DFT results

Crystal & Symmetry & Method & Volume at 300 K with vibrations by a learned potential [Å³ per atom] \\
\hline
CaAl$_{2}$Si$_{6}$O$_{16}$ & P1, triclinic & a learned potential, at 300 K with vibrations, on a structure that the potential relaxed and DFT didn't & 13.20 \\
Sc5SiS4 & I4/m & a learned potential, at 300 K with vibrations, on a structure that the potential relaxed and DFT didn't & 18.15 \\